Simulation summary

* Sc5FePd4 (P4/mmm, No. 123): r²SCAN+rVV10 energy of formation -0.72 eV/atom